Q: What does PBEsol give for a neutral Cu vacancy (site 2 of 2) in Cu2In2SiS6 (space group Cc) (44-atom cell) (remark: doubtful)?
A: The total magnetic moment per cell is 0.240 μB and the maximum site-projected spin moment is 0.051 μB.

Q: What does r2SCAN give for the neutral silver vacancy (V_Ag) in FrAg2CuSe2 (francium silver copper selenide) (space group C2/m) (simulation box of 24 atoms) (remark: doubtful: the moment doesn't fit the electron count, so bands are partly filled on this k-mesh)?
A: The total magnetic moment per cell is 0.888 μB and the maximum site-projected spin moment is 0.127 μB.

Task: estimate the PBEsol+SOC result for iron at the platinum position (Fe_Pt) in Tl2PtCl6 (thallium platinum chloride) (space group Fm-3m) (1 out of 4).
Answer: total magnetic moment per cell 2.002 μB, maximum site-projected spin moment 1.853 μB and maximum absolute local orbital moment 0.459 μB

Q: What does r2SCAN give for magnesium at the nickel position (Mg_Ni) in rhombohedral double perovskite La2MnNiO6 (1 out of 4)?
A: The total magnetic moment per cell is 18 μB and the maximum site-projected spin moment is 2.770 μB.

Q: What does vdW-DF-C09 give for a neutral Zn vacancy in K2ZnTe2 (space group C2/c) (30-atom cell) (remark: doubtful: the moment doesn't fit the electron count, so bands are partly filled on this k-mesh)?
A: The total magnetic moment per cell is 1.862 μB and the maximum site-projected spin moment is 0.416 μB.

Q: What does PBEsol give for mercury at the aluminum position (Hg_Al) (next to 6 Al and 6 Co) in Co3CuAl3 intermetallic (space group R3m) (8.33% Hg substitution) (remark: doubtful: the result may have an error that comes from the set-up or the analysis)?
A: The total magnetic moment per cell is 14.28 μB.

Q: What does HSEsol give for Ru substituting for Co (next to 2 Co and 10 Cu) in Co2PtCu5 (space group Cmmm) (1 in 8) (remark: doubtful)?
A: The total magnetic moment per cell is 17.4 μB.

Task: estimate the r2SCAN+rVV10 result for a neutral Mo vacancy (next to 6 S) in WMo3S6Te2 (space group P-6m2) (36-atom cell) (remark: doubtful).
Answer: total magnetic moment per cell 0.225 μB and maximum site-projected spin moment 0.051 μB

Q: What does PBEsol give for a neutral Fe vacancy (site 1 of 4) in WMo3Fe8 (space group P3m1) (36-atom cell) (remark: doubtful: a reported test of magnetic order or of stability may not show what is said of it)?
A: The total magnetic moment per cell is 17.86 μB.

Task: estimate the TM result for neutral lithium at an interstitial site (Li_i) in Ba2SrB2O6 (space group C2/m) (simulation box of 33 atoms).
Answer: total magnetic moment per cell 0.926 μB and maximum site-projected spin moment 0.044 μB

Q: What does r2SCAN give for europium at the gadolinium position (Eu_Gd) in Gd2Ti2O7 (gadolinium titanium oxide) (space group Fd-3m) (1 out of 8)?
A: The total magnetic moment per cell is 55 μB and the maximum site-projected spin moment is 6.744 μB.

Task: estimate the LDA result for I substituting for Se in La2OSeF2 (space group R-3m) (1 in 6) (remark: doubtful).
Answer: total magnetic moment per cell 0.000 μB and maximum site-projected spin moment 0.000 μB

Q: What does r2SCAN+rVV10 give for silicon at the aluminum position (Si_Al) (site 2 of 3) in InAl3Te4 (indium aluminum telluride) (space group P6_3mc) (1 out of 18) (remark: doubtful: the moment doesn't fit the electron count, so bands are partly filled on this k-mesh)?
A: The total magnetic moment per cell is 0.556 μB and the maximum site-projected spin moment is 0.045 μB.

Task: estimate the r2SCAN result for a neutral O vacancy (next to 2 Hf and 1 Ir) in Hf2WIrO8 (space group Cmmm) (24-atom cell) (remark: doubtful).
Answer: total magnetic moment per cell 2 μB

Task: estimate the r2SCAN+rVV10 result for the neutral arsenic vacancy (V_As) (site 4 of 4) in In5AlP2As4 (space group P3m1) (simulation box of 48 atoms) (remark: doubtful: the moment doesn't fit the electron count, so bands are partly filled on this k-mesh).
Answer: total magnetic moment per cell 0.556 μB and maximum site-projected spin moment 0.053 μB

Q: What does vdW-DF give for a neutral cobalt-on-silicon antisite defect (Co_Si) in Sr2RhCoSi2 (strontium rhodium cobalt silicide) (space group P-4m2) (simulation box of 24 atoms) (remark: doubtful)?
A: The total magnetic moment per cell is 2.642 μB.

Q: What does PBEsol give for a 2D sheet of Zr6S3Se8Cl (intermediate pair) (remark: doubtful)?
A: The total magnetic moment per cell is 0.001 μB and the pair binding energy (negative = bound) is 0.212 eV.

Task: estimate the PBEsol result for a neutral H interstitial in ZrVSi2O7 (space group C2) (33-atom cell).
Answer: total magnetic moment per cell 8 μB and maximum site-projected spin moment 2.324 μB

Q: What does r2SCAN+rVV10 give for the neutral cesium vacancy (V_Cs) in CsTlBr2 (cesium thallium bromide) (space group R-3m) (simulation box of 28 atoms)?
A: The total magnetic moment per cell is 0.962 μB and the maximum site-projected spin moment is 0.075 μB.

Task: estimate the r2SCAN result for neutral hydrogen at an interstitial site (H_i) in CsHgAlF6 (cesium mercury aluminum fluoride) (space group P312) (simulation box of 27 atoms).
Answer: total magnetic moment per cell 1 μB and maximum site-projected spin moment 0.310 μB

Task: estimate the r2SCAN+D3(BJ) result for a neutral Na interstitial in NaAgCl6 (space group P-1) (32-atom cell).
Answer: total magnetic moment per cell 1 μB and maximum site-projected spin moment 0.205 μB

Q: What does HSE06 give for gold at the gallium position (Au_Ga) in chalcopyrite CuGaS2 (space group I-42d) (12.5% Au substitution) (remark: doubtful)?
A: The total magnetic moment per cell is 0.000 μB.

Task: estimate the r2SCAN result for P substituting for O (6-fold site) in Ca2Ga2O5 (space group Ima2) (1 in 20).
Answer: total magnetic moment per cell 1 μB and maximum site-projected spin moment 0.369 μB

Task: estimate the LDA result for cadmium at the gallium position (Cd_Ga) in a sheet of BiSb2GaSe6 (1 out of 4) (remark: doubtful).
Answer: total magnetic moment per cell 0.361 μB and maximum site-projected spin moment 0.046 μB